First-principles data

FeS in P63/mmc by RPA@PBEsol (remark: doubtful: it includes the strain energy of another functional's geometry) -> formation energy -0.3 eV per atom [observed: FeS (α, iron-rich pyrrhotite): formation enthalpy -100 kJ/mol]
ZrNbI₆ in P-31m by mTASK (remark: doubtful: a missing or small moment may come from starting with too little spin, or none) -> density of states within about 0.2 eV of the Fermi level 1.044 states/eV per atom